Simulation summary

InSbSeTe2 (space group C2/m), +3% uniaxial strain along [010], other dimensions held / MACE-MPA-0+D3(BJ) (machine-learned potential) / strain-induced change in total energy: 4.947 meV/atom / uniaxial stress σ (positive in tension): 1.743 GPa
AgSbSe2 (space group Pnma), at the lattice parameters of AgSbS2 / PBEsol (remark: doubtful) / ⟨ε_∞⟩: 18.70 / n_avg (long-wavelength limit, mean over directions): 4.324
CoIrPt4 (space group C2/m) / MACE-MPA-0 (machine-learned potential) / highest zone-center phonon frequency of the computed cell: 187.8 cm^-1 / E_mix (ref. IrPt2 and CoPt2, both Immm): -5.484 meV/atom
ZrRhPt (space group P6_3/mmc) / PET-MAD-S 1.6 (machine-learned potential) / second-order elastic constant C44: 35.35 GPa / polycrystalline Poisson's ratio ν (Hill average): 0.365 / polycrystalline P-wave velocity: 4.351 km s⁻¹ / transverse wave speed c_T in a polycrystalline solid: 2.008 km s⁻¹ / Debye temperature from elastic constants: 264.2 K